Computed values

the gas-phase dissociative ionization e⁻ + TaCl4(NSi2H6) → TaCl4 + NSi2H6⁺ (rearranged) + 2 e⁻ by r2SCAN-D4//ωB97X-D3(BJ) (remark: not checked against measurements) => thermochemical reaction threshold ΔE(0 K) 9.79 eV
gas-phase ion-pair formation e⁻ + Ta(NtBu)F3 → TaF3⁻ + NtBu⁺ (rearranged) + e⁻ by ωB97M-V//ωB97X-D3(BJ) (remark: not checked against measurements) => thermochemical reaction threshold ΔE(0 K) 11.02 eV